| Compound | Space group | Case | Theory | Result |
|---|---|---|---|---|
| C12H16HgN2S8 | C2/m | - | rVV10 | density 2.006 g/cm³; mean distance to the nearest neighbour 1.319 Å; lattice constant a 16.81 Å; lattice constant b 7.790 Å; lattice constant c 9.628 Å; β of the conventional cell 122.1 ° |
| IrCo4 | C2/m | -2.4% uniaxial strain along [100] | r2SCAN | density of states within about 0.2 eV of the Fermi level 0.939 states/eV per atom; spin polarisation near the Fermi level -58.40 %; largest spin moment on one atom 1.891 μB |